Computed values

compound, space group, method, result
Ga₂Zn₇, No. 162, r2SCAN, width of hyperbolic range 0.00 eV; mean interband ε2 from 800 to 2500 nm 59
Mn₂SrGe₂, No. 139, r2SCAN, "electrons per atom (filled shells, Mn 3d) 5.6; band centre from the Fermi level (filled shells, Mn 3d) -3.31 eV; electrons per atom (filled shells, Ge 4s) 1.6; band centre from the Fermi level (filled shells, Ge 4s) -8.94 eV; electrons per atom (filled shells, Ge 4p) 3.7; band centre from the Fermi level (filled shells, Ge 4p) -2.78 eV"
AgSi₂₃, No. 223, r2SCAN, computed band gap 0.0 eV
AlZn₃Hf₄, No. 25, r2SCAN, colour CIELAB (L*) 72; colour CIELAB (a*) 2; colour CIELAB (b*) 5; colour CIELAB (C*) 5
Pu₂Ac₂O₇, No. 227, r2SCAN, mean electron effective mass 12.00 electron masses
Ir₂ZrHfSb₂, No. 6, r2SCAN, elastic constant (C11) 271 GPa; elastic constant (C12) 108 GPa; elastic constant (C13) 117 GPa; elastic constant (C22) 271 GPa; elastic constant (C23) 117 GPa; elastic constant (C33) 262 GPa
Ir₂NiTa, No. 123, r2SCAN, colour CIELAB (L*) 82; colour CIELAB (a*) 1; colour CIELAB (b*) -3; colour CIELAB (C*) 3
Be₄H₇Cl, No. 31, r2SCAN, mean Bader basin volume (Be) 2.0 Å³; mean Bader basin volume (H) 11.3 Å³; mean Bader basin volume (Cl) 29.6 Å³
TaOBr₂, No. 12, r²SCAN+rVV10 shifted to the HSE06 gap, refractive index at long wavelengths 2.32; electronic permittivity 5.38; refractive index at 589 nm 2.50; birefringence at long wavelengths 0.351; birefringence at 589 nm 0.496; onset of direct absorption at 1 per μm 2.16 eV
C₁₀H₆Ag₂N₁₀O₆, No. 15, r²SCAN+rVV10, electron density of states mass 9.8 m_e; effective density of conduction states at 300 K 7.7e+20 per cm³; distance to the next conduction band 0.00 eV; hole mass 6.9 m_e; hole density of states mass 6.1 m_e; effective density of valence states at 300 K 3.8e+20 per cm³
Ir₄ScY₃, No. 123, r2SCAN, volume 19 Å³ per atom
ZnAuFe, No. 129, r2SCAN, field gradient Vzz (Fe) 4.87 ×10²¹ V/m²; field gradient's asymmetry (Fe) 0.00; field gradient Vzz (Zn) -1.95 ×10²¹ V/m²; field gradient's asymmetry (Zn) 0.00; quadrupole coupling size (Zn) 5.75 MHz; highest NQR line (Zn) 1.73 MHz
GaIrNiHf, No. 216, r2SCAN, states at the Fermi level 0.16 per eV per atom
Pt₅ZrSb, No. 123, r2SCAN, absorption of a small sphere in water (400 to 700 nm) 8.8 μm²/μm³; absorption of a small sphere in water (700 to 1350 nm) 3.9 μm²/μm³
OsSr₂NaO₆, No. 14, r2SCAN, formation energy -2.2 eV per atom
NiCo3As3S5, R3, r2SCAN, site moments (Ni) 0.43 μB; site moments (Co) 0.64 μB; site moments (As) -0.05 μB
ordered Hf₀.₂Ti₀.₈In, No. 123, r2SCAN, states at Fermi level with spin-orbit coupling 0.50 per eV per atom
C₁₂H₁₀MnN₂O₆, No. 15, r²SCAN+rVV10, largest spin moment within a sphere 4.14 μB
Sn₆Au₄K, No. 70, r2SCAN, "electrons per atom (filled shells, Sn 5p) 2.6; band centre from the Fermi level (filled shells, Sn 5p) -3.31 eV"
BaTeCl₆, No. 12, r²SCAN+rVV10, nearest neighbours (Te–Cl) 2.54 Å; nearest neighbours (Ba–Cl) 3.37 Å
Mo₂Sc₃Ge₄, No. 62, r2SCAN, field gradient Vzz (Mo) -4.44 ×10²¹ V/m²; field gradient's asymmetry (Mo) 0.84; quadrupole coupling size (Mo) 2.36 MHz; highest NQR line (Mo) 0.641 MHz
SnHf₄GeN₂, No. 187, r2SCAN, resistivity times mean free path along worst axis 30.2 ×10⁻¹⁶ Ω m²
PdRh₃Fe₂, No. 123, r2SCAN, nearest neighbours (Fe–Rh) 2.52 Å; nearest neighbours (Rh–Pd) 2.79 Å
Ca4InSn3, Pmm2, r2SCAN, mean Bader charge (Ca) 1.37 e; mean Bader charge (In) -1.22 e; mean Bader charge (Sn) -1.42 e